Computed values

We ran r2SCAN meta-GGA on Mn3ScSi2 in P6/mmm and found that its small-sphere absorption in water over the 400–700 nm range is 13 μm²/μm³ and its small-sphere absorption in water over the 700–1350 nm range is 4.5 μm²/μm³.
We ran r²SCAN+U on SnPtCoO6 in P42nm and found that its resistivity–mean free path product along the worst axis is 224 ×10⁻¹⁶ Ω m².